Computed values

In-Zn-O in the amorphous phase (In:Zn at. ratio 1:1), O atom (of a hydroxyl; neighbours Zn at 2.04 Å (which has 4 O), Zn at 2.05 Å (4 O), In at 2.24 Å (6 O); H at 0.970 Å; 0.97 Å from the defect) at interstitial H (charge +1; as a hydroxyl; nearest metals Zn at 2.5 Å, Zn at 2.5 Å, In at 2.8 Å, In at 2.9 Å and In at 3.1 Å) by HSE06 on r2SCAN geometries (remark: such values missed their lab check; a learned potential made the glass) -> quadrupole coupling C_Q of ¹⁷O -6.94 MHz, field-gradient asymmetry η 0.28
solid Mo(C4H6)3 (C4H6 has SMILES C=CC=C), P63/m molecular crystal, primitive cell of 2 formula units, disorder represented by an ordered model by rev-vdW-DF2 -> density 1.656 g/cm³, lattice constant a 7.237 Å, lattice constant c 11.415 Å, lowest optical phonon wavenumber at Γ 37 cm-1
amorphous mixed oxide of indium, gallium and zinc in the atomic proportions 3:1:2, 36 In atoms, quenched sample no. 7, free of defects by LAK on r2SCAN geometries (remark: such values missed their lab check, which had only other elements; a learned potential made the glass) -> mean size of the quadrupole coupling C_Q of ¹¹⁵In (over all) 215 MHz, mean size of the quadrupole coupling C_Q of ¹¹⁵In (over the 13 bonded to 5 O) 218 MHz, mean size of the quadrupole coupling C_Q of ¹¹⁵In (over the 22 bonded to 6 O) 211 MHz
bare hexagonal La2O3(0001), reaction HfCl4 → HfCl3* + Cl* (dissociative adsorption), surface cell area 1.20 nm² by transition-state theory on HSE06-D3(BJ)//r2SCAN+rVV10 (remark: r2SCAN+rVV10 missed its lab check on barriers; a lower path may exist; the saddle may be that of another motion) -> log10 of the rate constant of crossing the barrier in s⁻¹ (from the adsorbed state, 100 °C) 3.1, log10 of the rate constant of crossing the barrier in s⁻¹ (from the adsorbed state, 200 °C) 5.0, log10 of the rate constant of crossing the barrier in s⁻¹ (from the adsorbed state, 300 °C) 6.3, log10 of the rate constant of crossing the barrier in s⁻¹ (from the adsorbed state, 400 °C) 7.2
SnO2:Si (P42/mnm, 4.17% of the Sn sublattice, [Si] = 1.1×10²¹ cm⁻³), neutral dopants in a periodic supercell, undoped r2SCAN lattice parameters, without SOC by HSE06 on r2SCAN geometries (remark: not checked against measurements) -> shift of the valence band edge on doping (aligned at the host's cores) 0.159 eV, spectral weight kept by the valence band edge 84 %, share of the valence band edge on Si 0.0 %, shift of the conduction band edge on doping (aligned at the host's cores) -0.044 eV, spectral weight kept by the conduction band edge 99 %, share of the conduction band edge on Si 1.3 %
an extra N atom in amorphous Ta2N, mean over cells, without zero-point energy by PBEsol on rescaled r2SCAN geometries (remark: not checked against measurements; a learned potential made the glass) -> solution energy at the most stable site (per atom, from N2 gas) -2.49 eV
gaseous S(O)H2⁻, doublet, in loosely held pieces, anion of: dihydridooxosulfur by ωB97X-D3(BJ) -> zero-point energy 0.464 eV
the reaction TaBr* → Ta* + Br* on Al-terminated Al3Ta(110) by optB88-vdW//rev-vdW-DF2 (remark: the same calculation in rev-vdW-DF2 missed its lab check) -> activation barrier from the adsorbed reactant 0.86 eV